Computed values

crystal  symmetry  system  theory  remark  result
LaAu2Si2  #139  -  PBEsol with spin–orbit coupling  -  energy of the highest-frequency phonon mode 52 meV
Zn2SiSe4  I-42m  at 600 K  r²SCAN  -  cubic anharmonicity of the forces at classical thermal amplitudes as a percentage of the harmonic term 24; percentage of the inverse lifetime of heat-carrying phonons due to four-phonon collisions 17; off-diagonal contribution to lattice thermal conductivity in percent 3
ordered Ba0.5Sr0.5As  #189  -  r2SCAN+rVV10  -  highest lattice vibrational frequency 265 cm⁻¹; arithmetic mean of the phonon frequencies 113 cm⁻¹; Debye temp. (from avg. phonon frequency) 217 K; largest phonon DOS gap 73 cm⁻¹; zero-point energy correction 21.1 meV per atom; specific heat at constant volume at 298 K 0.259 J g⁻¹ K⁻¹
beryllium selenide  #136  temperature: 300 K  r²SCAN  -  frequency at 50% cumulative lattice thermal conductivity 86 cm⁻¹; frequency at 90% cumulative lattice thermal conductivity 158 cm⁻¹
Fe3Co4Ge2  #164  -  r²SCAN  -  vib. free energy (50 K) 39 meV per atom; vib. free energy (100 K) 37 meV per atom; vib. free energy (200 K) 24 meV per atom; vib. free energy (298 K) 1 meV per atom; vib. free energy (600 K) -112 meV per atom; vib. free energy (1000 K) -320 meV per atom
LaZnSbO  #129  negative charge carriers (e⁻)  r2SCAN with spin–orbit coupling  The undoped crystal's own electrons and holes change the coefficient by 10 μV/K or more up to 10¹⁹ per cm³ at 300 K, up to 10¹⁹ at 600 K and up to 10²⁰ at 900 K, and the second set's often at heavier doping and lower temperature too. Those values hang on the gap, and on giving electrons and holes the same relaxation time. r2SCAN can close a real gap. HSE06 gives these bands a gap of 0.36 eV  thermopower at 900 K for a doping level of 1e+18 cm⁻³ -35 μV/K; thermopower at 900 K for a doping level of 1e+19 cm⁻³ -52 μV/K; thermopower at 900 K for a doping level of 1e+20 cm⁻³ -91 μV/K
Sr2GeSe4  Ama2  holes  r2SCAN with spin–orbit coupling  -  thermopower at 300 K for a doping level of 1e+18 cm⁻³ 593 μV/K; thermopower at 300 K for a doping level of 1e+19 cm⁻³ 398 μV/K; thermopower at 300 K for a doping level of 1e+20 cm⁻³ 221 μV/K; thermopower at 300 K for a doping level of 1e+21 cm⁻³ 76 μV/K
Ag2HgSnTe3S  #8  negative charge carriers (e⁻)  HSE06 with spin–orbit coupling  -  thermopower at 300 K for a doping level of 1e+18 cm⁻³ -212 μV/K; thermopower at 300 K for a doping level of 1e+19 cm⁻³ -78 μV/K; thermopower at 300 K for a doping level of 1e+20 cm⁻³ -46 μV/K
Rb2NaHoF6  #225  -  r²SCAN  has imaginary modes; without LO-TO splitting  highest-frequency Γ mode without LO–TO splitting 512 cm⁻¹
tantala  #63  -  r²SCAN  -  vib. free energy (50 K) 72 meV per atom; vib. free energy (100 K) 70 meV per atom; vib. free energy (200 K) 60 meV per atom; vib. free energy (298 K) 43 meV per atom; vib. free energy (600 K) -43 meV per atom; vib. free energy (1000 K) -212 meV per atom
MAX-phase V2GaC  -  -  r²SCAN  without LO-TO splitting  highest-frequency Γ mode without LO–TO splitting 699 cm⁻¹
Mg4NiO5  #12  temperature: 300 K  r2SCAN+U  -  frequency at 50% cumulative lattice thermal conductivity 111 cm⁻¹; frequency at 90% cumulative lattice thermal conductivity 351 cm⁻¹